DFT results

DFT (PBEsol) run on HfTiN2 (space group P-3m1), (10-10) surface, 3.6 Å film finished: density of electronic states g(E) within roughly 0.2 eV on either side of the Fermi level = 0.614 states/eV per atom
rev-vdW-DF2 run on (100) Co3Ni surface (space group Pmmn), 7.9 Å thick film finished: density of electronic states g(E) within roughly 0.2 eV on either side of the Fermi level = 0.980 states/eV per atom, spin polarization around the Fermi energy = -64.55 %, maximum atom-resolved spin moment = 1.710 μ_B